Calculated properties

Formula, Space group, Method, Remark, "Energy of mixing ΔE_mix (reference states: SnPt₂Se₆ and SnTi₂Se₆, both in space group P3̄1m) [meV atom⁻¹]"
SnTiPtSe6, P312, LDA, doubtful: it includes the strain energy of another functional's geometry, 59.02